First-principles data

[PBEsol] ordered Hg₀.₂Zn₀.₈S₀.₂Te₀.₈ in R3m, No. 160, (112̄0) face, 4.3 Å thick film: electron affinity (EA) = 3.28 eV